Sn2GeSi2 in P1, neutral Ge vacancy (next to 1 Si and 3 Sn), 30-atom cell, from the pure elements; HSE (remark: doubtful: it includes the strain energy of another functional's geometry); E_form 2.75 eV
(1 1 0) In6HgTe4 surface in P-1, 12.1 Å thick film; r²SCAN+SOC; average DOS within approximately ±0.2 eV of the Fermi level 0.241 states/eV per atom